We ran LDA on beta-dimolybdenum nitride and found that its Mo spin moment is 0.00 Bohr magnetons.